Computed values

compound, space group, case, theory, mean radial shift ⟨Δr⟩ of the defect's first neighbours (negative if inward) [Å], displacement d_max of the most displaced host atom [Å]
Fe7Ni, R-3m, "neutral missing Fe atom (site 3 of 4), supercell size: 32 atoms", DFT (r2SCAN), -0.066, 0.129
LaScNi2Sn2, C2/m, "neutral missing Sc atom, supercell size: 24 atoms", DFT (r2SCAN), -0.037, 0.212